Simulation summary

- polar o-HfO2 with 6.25% of the cations replaced by Lu and 1.56% of the O sites left vacant as compensation, (001) epitaxial film, -2% biaxial strain, alloy modeled by one Hf30Lu2O63 SQS: DFT (r2SCAN) (remark: not checked against measurements) mean static dielectric constant at fixed strain 19.9, film k value (static, out-of-plane, fixed strain) 21.4, direction-averaged optical permittivity 4.67, static relative permittivity εr along the long axis a at constant strain 17.6, b-axis static k value at fixed strain 20.6, clamped static relative permittivity along the polar axis c 21.4
- a (100) superlattice of anatase TiO2 and HfO2, 3 and 1 cation planes in turn, stress-free, space group P21/m, the ideal anatase cell's axes, single domain at 0 K and fixed strain: r2SCAN+rVV10 with PBEsol's Born charges and ε∞ (remark: this method missed its lab check) isotropic average of the static dielectric tensor 58.9, static dielectric constant perpendicular to the layers 84.9, a-axis static dielectric constant 84.8, static κ along the b axis 67.8, static εr along c 24.2
- HfO2:Ba (6.25 cat%) in the monoclinic P21/c phase with compensating V_O on 3.12% of sites, film constrained in plane to the (111) net of the polar phase, biaxially strained by 0%, own lowest-energy orientation, alloy modeled by one Hf30Ba2O62 SQS: r2SCAN+rVV10 (remark: not checked against measurements; the monoclinic phase is strongly distorted) mean static dielectric constant at fixed strain 30.7, out-of-plane static dielectric constant at constant strain, long axis about 55° and twofold axis about 55° off the film normal, the normal lying in its acute angle 21.1, direction-averaged optical permittivity 4.51, smallest eigenvalue of the static εr tensor at zero strain change 17.1, intermediate principal value of the clamped static dielectric tensor 24.8, highest principal static relative permittivity at constant strain 50.1
- polar orthorhombic HfO2 (space group Pca2_1) with 6.25% of the cations replaced by Ca and 12.5% by Nb, unstressed, disorder represented by a single Hf26Nb4Ca2O64 quasirandom cell: DFT (LDA) (remark: linear only in small fields) mean static dielectric constant at fixed strain 23.9, static relative permittivity εr along the long axis a at constant strain 20.8, b-axis static k value at fixed strain 27.8, clamped static relative permittivity along the polar axis c 23.0
- La-doped tetragonal (P42/nmc) Hf0.25Zr0.75O2 with La on 6.25% of cation sites and compensating vacancies on 1.56% of O sites, unstressed, disorder represented by a single Zr23Hf7La2O63 quasirandom cell: DFT-PBEsol (remark: the same calculation in r2SCAN+rVV10 missed its lab check) mean static dielectric constant at fixed strain 66.9, smallest eigenvalue of the static εr tensor at zero strain change 22.6, intermediate principal value of the clamped static dielectric tensor 61.2, highest principal static relative permittivity at constant strain 116.7
- tetragonal P42/nmc ZrO2 with Ge and Sn substituting 3.12% and 3.12% of the cations, respectively, unstressed, disorder represented by a single Zr30GeSnO64 quasirandom cell: DFT-PBEsol (remark: the same calculation in r2SCAN+rVV10 missed its lab check) mean static dielectric constant at fixed strain 46.1, smallest eigenvalue of the static εr tensor at zero strain change 20.4, intermediate principal value of the clamped static dielectric tensor 58.1, highest principal static relative permittivity at constant strain 59.9
- Pca2₁ ZrO2 with 6.25% Al on cation sites and 3.12% Cl on anion sites, unstressed, disorder represented by a single Zr30Al2O62Cl2 quasirandom cell: DFT-PBEsol mean static dielectric constant at fixed strain 27.6, static relative permittivity εr along the long axis a at constant strain 21.1, b-axis static k value at fixed strain 29.8, clamped static relative permittivity along the polar axis c 31.7
- yttrium and fluorine co-doped monoclinic Hf0.5Zr0.5O2 (P21/c) with cation-site and anion-site dopant fractions of 3.12% and 1.56% respectively, unstressed, disorder represented by a single Zr16Hf15YO63F quasirandom cell: DFT-PBEsol mean static dielectric constant at fixed strain 19.2, smallest eigenvalue of the static εr tensor at zero strain change 15.8, intermediate principal value of the clamped static dielectric tensor 20.0, highest principal static relative permittivity at constant strain 21.8
- tetragonal (P42/nmc) Hf0.5Zr0.5O2 with Y on 6.25% of the cation sites and P on 6.25% of the cation sites, stress-free, one quasi-random Hf14Zr14Y2P2O64 cell: r2SCAN+rVV10 (remark: this method missed its lab check; the tetragonal cell is distorted, and is tetragonal only on average; linear only in small fields) mean static dielectric constant at fixed strain 39.3, smallest eigenvalue of the static εr tensor at zero strain change 23.7, intermediate principal value of the clamped static dielectric tensor 37.5, highest principal static relative permittivity at constant strain 56.6
- perovskite-phase SrZrO3 with 1 zinc and 2 tantalum co-substituted for zirconium in every 8 formula units, lowest-energy arrangement found, stress-free, space group P-1, pseudocubic axes with a ≤ b ≤ c, single domain at 0 K, clamped strain: DFT-PBEsol (remark: the same calculation in r2SCAN+rVV10 missed its lab check) isotropic average of the static dielectric tensor 42.0, a-axis static dielectric constant 38.8, static κ along the b axis 44.3, static εr along c 43.0
- tetragonal P42/nmc ZrO2 with Ba and W substituting 3.12% and 3.12% of the cations, respectively, unstressed, disorder represented by a single Zr30BaWO64 quasirandom cell: DFT (LDA) (remark: the same calculation in r2SCAN+rVV10 missed its lab check; functionals disagree widely) mean static dielectric constant at fixed strain 40.9, smallest eigenvalue of the static εr tensor at zero strain change 23.6, intermediate principal value of the clamped static dielectric tensor 42.9, highest principal static relative permittivity at constant strain 56.2
- monoclinic ZrO2 (P21/c) alloyed with La and Mo at 12.5% and 6.25% of the metal sites, respectively, unstressed, disorder represented by a single Zr26La4Mo2O64 quasirandom cell: DFT (LDA) (remark: the monoclinic phase is strongly distorted) mean static dielectric constant at fixed strain 26.1, smallest eigenvalue of the static εr tensor at zero strain change 20.4, intermediate principal value of the clamped static dielectric tensor 26.9, highest principal static relative permittivity at constant strain 31.1
- polar orthorhombic (Pca21) ZrO2 with La on 3.12% of the cation sites and H on 1.56% of the anion sites, stress-free, one quasi-random Zr31LaO63H cell: r2SCAN+rVV10 mean static dielectric constant at fixed strain 25.1, static relative permittivity εr along the long axis a at constant strain 21.5, b-axis static k value at fixed strain 26.8, clamped static relative permittivity along the polar axis c 27.2
- monoclinic Hf0.5Zr0.5O2 (P21/c) alloyed with Mg and Ta at 3.12% and 6.25% of the metal sites, respectively, unstressed, disorder represented by a single Zr15Hf14Ta2MgO64 quasirandom cell: DFT (r2SCAN) mean static dielectric constant at fixed strain 19.3, smallest eigenvalue of the static εr tensor at zero strain change 15.8, intermediate principal value of the clamped static dielectric tensor 20.1, highest principal static relative permittivity at constant strain 22.0
- polar orthorhombic (Pca21) Hf0.75Zr0.25O2 with Y on 12.5% of the cation sites and compensating vacancies on 3.12% of the O sites, stress-free, one quasi-random Hf21Zr7Y4O62 cell: hybrid DFT (HSE06) mean static dielectric constant at fixed strain 22.7, static relative permittivity εr along the long axis a at constant strain 19.4, b-axis static k value at fixed strain 22.8, clamped static relative permittivity along the polar axis c 26.0
- perovskite CaTiO3 with 1 Sc for Ti and 1 Ta for Ti in 8 formula units, lowest arrangement found, stress-free, space group P1, pseudocubic axes a ≤ b ≤ c, single domain at 0 K and fixed strain: DFT-PBEsol (remark: the same calculation in r2SCAN+rVV10 missed its lab check; functionals disagree on how polar it is; the cell is polar, so this may be a frozen ferroelectric's response; r2SCAN+rVV10 overestimates undoped CaTiO3's permittivity) isotropic average of the static dielectric tensor 118, a-axis static dielectric constant 136, static κ along the b axis 109, static εr along c 109
- Ba-doped tetragonal (P42/nmc) Hf0.5Zr0.5O2 with Ba on 6.25% of cation sites and compensating vacancies on 3.12% of O sites, film constrained in plane to the (001) net of the polar phase, biaxially strained by 0%, own lowest-energy orientation, alloy modeled by one Hf15Zr15Ba2O62 SQS: DFT-PBEsol (remark: the same calculation in r2SCAN+rVV10 missed its lab check; the tetragonal cell is distorted, and is tetragonal only on average) mean static dielectric constant at fixed strain 28.5, out-of-plane static permittivity at fixed strain, fourfold axis in plane 32.1, smallest eigenvalue of the static εr tensor at zero strain change 24.6, intermediate principal value of the clamped static dielectric tensor 28.9, highest principal static relative permittivity at constant strain 32.1
- rs-SrO (16-f.u. supercell, 1 Sr replaced with Be), monodomain R3m crystal, stress-free lattice, a ≤ b ≤ c in the pseudocubic frame, fixed-strain values at 0 K: DFT-PBEsol (remark: the same calculation in r2SCAN+rVV10 missed its lab check) isotropic average of the static dielectric tensor 17.6, a-axis static dielectric constant 17.6, static κ along the b axis 17.6, static εr along c 17.6
- polar orthorhombic (Pca21) HfO2 with Al on 3.12% of the cation sites, Sc on 3.12% of the cation sites and compensating vacancies on 1.56% of the O sites, stress-free, one quasi-random Hf30AlScO63 cell: DFT (LDA) mean static dielectric constant at fixed strain 20.9, static relative permittivity εr along the long axis a at constant strain 18.7, b-axis static k value at fixed strain 22.9, clamped static relative permittivity along the polar axis c 21.1
- tetragonal (P42/nmc) HfO2 with Gd on 12.5% of the cation sites and F on 6.25% of the anion sites, stress-free, one quasi-random Hf28Gd4O60F4 cell: DFT (r2SCAN) (remark: the same calculation in r2SCAN+rVV10 missed its lab check; the tetragonal cell is distorted, and is tetragonal only on average) mean static dielectric constant at fixed strain 35.4, smallest eigenvalue of the static εr tensor at zero strain change 20.4, intermediate principal value of the clamped static dielectric tensor 35.3, highest principal static relative permittivity at constant strain 50.6
- tetragonal P42/nmc HfO2 with Y and W substituting 6.25% and 3.12% of the cations, respectively, unstressed, disorder represented by a single Hf29Y2WO64 quasirandom cell: DFT (r2SCAN) (remark: the same calculation in r2SCAN+rVV10 missed its lab check; the tetragonal cell is distorted, and is tetragonal only on average; functionals disagree widely) mean static dielectric constant at fixed strain 56.5, smallest eigenvalue of the static εr tensor at zero strain change 20.1, intermediate principal value of the clamped static dielectric tensor 55.4, highest principal static relative permittivity at constant strain 94.1
- polar orthorhombic ZrO2 (space group Pca2_1) with 3.12% of the cations replaced by La and 3.12% by V, unstressed, disorder represented by a single Zr30LaVO64 quasirandom cell: r2SCAN+rVV10 mean static dielectric constant at fixed strain 28.4, static relative permittivity εr along the long axis a at constant strain 23.1, b-axis static k value at fixed strain 30.9, clamped static relative permittivity along the polar axis c 31.3
- tetragonal P42/nmc HfO2 with Ca and W substituting 6.25% and 6.25% of the cations, respectively, unstressed, disorder represented by a single Hf28Ca2W2O64 quasirandom cell: DFT-PBEsol (remark: the same calculation in r2SCAN+rVV10 missed its lab check; the tetragonal cell is distorted, and is tetragonal only on average; linear only in small fields; functionals disagree widely) mean static dielectric constant at fixed strain 56.7, smallest eigenvalue of the static εr tensor at zero strain change 23.1, intermediate principal value of the clamped static dielectric tensor 53.0, highest principal static relative permittivity at constant strain 93.9
- tetragonal P42/nmc HfO2 with Sr and Nb substituting 3.12% and 6.25% of the cations, respectively, unstressed, disorder represented by a single Hf29Nb2SrO64 quasirandom cell: DFT (r2SCAN) (remark: the same calculation in r2SCAN+rVV10 missed its lab check; the tetragonal cell is distorted, and is tetragonal only on average) mean static dielectric constant at fixed strain 30.2, smallest eigenvalue of the static εr tensor at zero strain change 22.6, intermediate principal value of the clamped static dielectric tensor 32.5, highest principal static relative permittivity at constant strain 35.5
- monoclinic (P21/c) HfO2 with Sc on 9.38% of the cation sites and V on 9.38% of the cation sites, stress-free, one quasi-random Hf26Sc3V3O64 cell: DFT (LDA) mean static dielectric constant at fixed strain 22.0, smallest eigenvalue of the static εr tensor at zero strain change 17.1, intermediate principal value of the clamped static dielectric tensor 23.6, highest principal static relative permittivity at constant strain 25.1
- SrTiO3/SrZrO3 superlattice (perovskite structure, (001) orientation), 2 and 2 cation planes in turn, stress-free, space group Pmc21, pseudocubic axes a ≤ b, single domain at 0 K and fixed strain: DFT-PBEsol (remark: the same calculation in r2SCAN+rVV10 missed its lab check; the cell is polar, so this may be a frozen ferroelectric's response; omits the quantum motion that keeps real SrTiO3 non-polar) isotropic average of the static dielectric tensor 43.5, static dielectric constant perpendicular to the layers 56.3, a-axis static dielectric constant 37.0, static κ along the b axis 37.0, static εr along c 56.3
- perovskite BaTiO3 with 4 La for Ba and 4 Sc for Ti in 8 formula units, one quasi-random cell, stress-free, space group Cc, pseudocubic axes a ≤ b ≤ c, single domain at 0 K and fixed strain: r2SCAN+rVV10 with PBEsol's Born charges and ε∞ (remark: this method missed its lab check; the cell is polar, so this may be a frozen ferroelectric's response) isotropic average of the static dielectric tensor 49.4, a-axis static dielectric constant 50.9, static κ along the b axis 50.9, static εr along c 46.3
- Pca2₁ Hf0.5Zr0.5O2 with 6.25% Al on cation sites and 3.12% H on anion sites, unstressed, disorder represented by a single Hf15Zr15Al2O62H2 quasirandom cell: r2SCAN+rVV10 mean static dielectric constant at fixed strain 23.2, static relative permittivity εr along the long axis a at constant strain 19.5, b-axis static k value at fixed strain 24.7, clamped static relative permittivity along the polar axis c 25.5
- anatase-phase TiO2 in which 1 Y and 1 P replace Ti atoms in a cell of 16 formula units, most stable arrangement found, zero stress, space-group symmetry Pm, ideal anatase cell axes ordered a ≤ b, clamped single domain, 0 K: r2SCAN+rVV10 with PBEsol's Born charges and ε∞ (remark: this method missed its lab check; the cell is polar, so this may be a frozen ferroelectric's response) isotropic average of the static dielectric tensor 55.2, a-axis static dielectric constant 90.3, static κ along the b axis 51.6, static εr along c 23.6
- monoclinic-phase HfO2 (P21/c) with 3.12% of anion sites occupied by S, Hf32O62S2 periodic cell, no epitaxial constraint, relaxed lattice: r2SCAN+rVV10 mean static dielectric constant at fixed strain 18.4, smallest eigenvalue of the static εr tensor at zero strain change 15.3, intermediate principal value of the clamped static dielectric tensor 19.1, highest principal static relative permittivity at constant strain 20.8
- perovskite BaZrO3:Sn (6 Sn_Zr per 8 f.u.), single-domain crystal at 0 K modeled by one zero-stress SQS, strain held fixed, space group P4/mmm, pseudocubic lattice constants a ≤ b ≤ c: DFT (LDA) (remark: the same calculation in r2SCAN+rVV10 missed its lab check; its symmetry isn't settled) isotropic average of the static dielectric tensor 24.2, a-axis static dielectric constant 23.9, static κ along the b axis 23.9, static εr along c 24.8
- anatase TiO2 with 3 Ta for Ti and 1 Li for Ti in 16 formula units, lowest arrangement found, stress-free, space group Pmm2, the ideal anatase cell's axes a ≤ b, single domain at 0 K and fixed strain: DFT (LDA) (remark: the same calculation in r2SCAN+rVV10 missed its lab check) isotropic average of the static dielectric tensor 49.1, a-axis static dielectric constant 54.9, static κ along the b axis 69.5, static εr along c 22.9